First-principles data

Crystal & Symmetry & Method & Cell volume per atom [Å³/atom] \\
\hline
Ca2TiO4 & I4/mmm & r²SCAN+rVV10 & 12 \\
Cu2CdSiTe2S2 & C2 & HSE06 hybrid DFT & 24 \\